Calculated properties

| crystal | symmetry | theory | single-crystal elastic constant C33 [GPa] | single-crystal elastic constant C44 [GPa] | isotropic Poisson ratio (VRH) | polycrystalline longitudinal sound velocity [km s⁻¹] | polycrystalline shear wave velocity [km s⁻¹] | Debye temperature Θ_D from the average sound velocity [K] |
|---|---|---|---|---|---|---|---|---|
| CdHgTe2 | P-4m2, no. 115 | DFT (r2SCAN) | 51.08 | 19.98 | 0.345 | 2.976 | 1.449 | 147.6 |
| MgBe2As2 | P-3m1, no. 164 | DFT-LDA | 166.7 | 31.83 | 0.253 | 6.034 | 3.468 | 461.6 |
| Cu2ScGaO4 | P-3m1, no. 164 | DFT (PBE) | 397.7 | 25.34 | 0.341 | 6.300 | 3.098 | 449.6 |
| ScGaN2 | P3m1, no. 156 | DFT-LDA | 202.8 | 54.74 | 0.341 | 7.215 | 3.541 | 510.7 |